| Compound | Symmetry | Case | Method | Remark | Result |
|---|---|---|---|---|---|
| Ba2GaNbO6 | Fm-3m | - | PET-MAD-S 1.6 (machine-learned potential) | without LO-TO splitting | highest zone-center phonon frequency 763 cm-1 |
| SrPdO3 | C2/m, monoclinic | - | HSE06 | - | calculated smallest direct gap 3.432 eV |
| ordered ZnSe0.75Te0.25 | R3m, rhombohedral | - | PET-OMat-S (machine-learned potential) | - | elastic constant C44 21.92 GPa; Poisson's ratio (Hill average) 0.287; longitudinal speed of sound in a polycrystal 4.053 km/s; transverse speed of sound in a polycrystal 2.217 km/s; elastic Debye temperature 251.4 K |
| Ti4CuGaN2 | P-6m2, hexagonal | - | PBEsol | - | volume 12.4 Å³/atom |
| nickel ditelluride | Pnnm, orthorhombic | - | BEEF-vdW | - | lowest optical phonon at the zone centre (negative if imaginary) 58.06 cm⁻¹ |
| IrSi2 | Pnnm | - | PBEsol | - | elastic Debye temperature 415.8 K |
| MgSbO3 | R-3 | on the lattice of MgBiO3 | r²SCAN | - | mean distance to the nearest neighbour 2.095 Å; mean distance from the Sb site to its 6 nearest neighbours 2.207 Å |
| BaSrAg2Se3 | Cm, monoclinic | - | SevenNet-0 (machine-learned potential) | - | bulk modulus 36 GPa |
| MgSnZn2O4 | Pmm2 | - | PBEsol | without LO-TO splitting | highest zone-center phonon frequency 524 cm-1 |
| TaSn3S5TeSe2 | Pm, monoclinic | - | SOGGA | - | density of states within about 0.4 eV of the Fermi level 0.225 states/eV per atom |
| CaPtPb2O6 | Cmmm | at 5 GPa | LDA | - | calculated band gap 0.00 eV |
| ilmenite-type ZnSiO3 | R-3 | -1.5% uniaxial strain along [1-100] | MACE-MPA-0 (machine-learned potential) | without LO-TO splitting | highest zone-center phonon frequency 760 cm-1 |
| barium telluride | Pm-3m, cubic | - | PBEsol | - | calculated smallest direct gap 0.885 eV |
| HfNbC | Fmmm, orthorhombic | - | PBEsol | - | density 11.68 g/cm³; mean distance to the nearest neighbour 2.441 Å; lattice constant a 5.050 Å; lattice constant b 7.977 Å; lattice constant c 8.001 Å; mean distance from the Nb site to its 4 nearest neighbours 2.442 Å |
| SrMg5P4 | P-3m1, trigonal | - | r²SCAN | - | hole mass (harmonic mean over directions) 0.363 m_e |
| GaBrI2 | C2/m | - | PET-OMAD-S+D3(BJ) (machine-learned potential) | - | shear modulus (Hill average) 6.11 GPa; Young's modulus (Hill average) 15.75 GPa; Poisson's ratio (Hill average) 0.290 |
| TaPdZn2 | P4/mmm, tetragonal | - | rVV10 | - | volume 15.6 Å³/atom |
| K2AgF5 | P4/mmm | - | PBEsol | - | calculated band gap 0.00 eV |
| PtZnSi | P4/nmm, tetragonal | - | r²SCAN | - | resistivity from phonons at 300 K (in the basal plane) 15.96 μΩ cm; resistivity from phonons at 300 K (along c) 26.29 μΩ cm; electron-phonon coupling constant λ 0.893; electrons' mean free path at 300 K 5.790 nm |
| CsRb3Pb4Br12 | Pm | - | PBEsol | - | longitudinal speed of sound in a polycrystal 2.223 km/s; transverse speed of sound in a polycrystal 1.184 km/s; elastic Debye temperature 120.2 K |
| CsGaSe2 | C2, monoclinic | - | r²SCAN | - | formation energy -1.14 eV/atom |
| Y2BiO2 | I4/mmm | - | r²SCAN | without LO-TO splitting | highest zone-center phonon frequency 537 cm-1 |
| MgY2SiN4 | I-42m, tetragonal | - | r²SCAN | - | density 4.143 g/cm³; mean distance to the nearest neighbour 1.954 Å; lattice constant a 5.004 Å; lattice constant c 9.164 Å; mean distance from the Y site to its 4 nearest neighbours 2.234 Å |
| CoNiZn2 | P4/mmm, tetragonal | - | HSE06 | - | lowest optical phonon at the zone centre (negative if imaginary) 107.3 cm⁻¹ |